Task: estimate the DFT-r2SCAN result for the oxygen vacancy after N addition in the near-interface region of Al₂O₃ (amorphous) on In₂O₃(001) (bixbyite) (7.3 Å past interface 1 into the bixbyite In₂O₃) (remark: one site in one model; a metastable level in HSE06; the defect moves or rebonds away from this site; includes a wider rearrangement of the stack; an unsure charge correction; the same calculation in HSE06 missed its lab check).
Answer: ε(+4/+3) relative to the valence band maximum of bixbyite In₂O₃ 0.78 eV